Simulation summary

Task: estimate the optB88-vdW//r2SCAN+rVV10 result for the reaction O-H* + SiMe2(NMe2)2 → O-SiMe2(NMe2)* + HNMe2 (SiMe2(NMe2)2 = bis(dimethylamino)dimethylsilane) on hydroxylated monoclinic ZrO2(-111) facet bearing 4.5 bridging OH groups per square nanometer (lateral cell area: 1.33 nm²) (remark: not checked against measurements).
Answer: energy change of reaction from isolated reactants to adsorbed products -2.05 eV, reaction energy from the separated reactants to the separated products -1.57 eV and energy of desorption of the volatile product 0.48 eV

Task: estimate the HSE06-D3(BJ)//r2SCAN+rVV10 result for the reaction [C4H9S]* + HfCl4 → Cl* + [C4H9S]HfCl3 at a full inhibitor layer of butanethiol (bound by BuSH + OH* → C4H9S* + H2O; 5.6 per nm²), less one molecule per cell, on Cu2O(100) with 5.6 bridging OH per nm² (a model of copper's native oxide) (1.43 nm² cell) (remark: not checked against measurements).
Answer: reaction energy from the separated reactants to the separated products 1.37 eV

Task: estimate the RPBE//rev-vdW-DF2 result for the reaction TiF3* → TiF2* + F* on Si-terminated C54-TiSi2(111) precovered with 8.8 Si per nm² (1.36 nm² cell) (remark: this method puts whole depositions too far uphill).
Answer: Δ_rE for separately adsorbed species 0.02 eV

Task: estimate the r2SCAN+rVV10 result for the reaction [C5H7O2]* + Hf(OtBu)4 → OtBu* + [C5H7O2]Hf(OtBu)3* (Hf(OtBu)4 = tetrakis(tert-butoxo)hafnium) at a full inhibitor layer of acetylacetone (enol) (bound by Hacac + OH* → C5H7O2* + H2O; 3.3 per nm²), less one molecule per cell, on a-HfO2 with an OH site density of 6.7 sites/nm² (lateral cell area: 1.19 nm²) (remark: not checked against measurements; one patch of a glass that a learned potential made).
Answer: energy change of reaction from isolated reactants to adsorbed products 0.11 eV